Computed values

compound & system & method & remark & minimum Nb-N distance from the solute [Å] & minimum Nb-Cu distance from the solute [Å] & atoms-in-molecules (AIM) charge of the Nb solute atom [e] & Voronoi volume of the Nb solute [Å3] \\
\hline
niobium at the coincidence-lattice interface of copper (111) with the nitrogen-terminated (0001) face of WC-type TaN & ground-state solute site, one solute per 0.66 nm² of interface, lattice-matched at 4:3 surface cells with a 30° twist, TaN strained by -0.6% and -0.6% & r2SCAN & an idealized interface, with no sites tried inside the TaN; the two sides sheared, so it depends on the coverage & 1.99 & 2.58 & 1.79 & 11.2 \\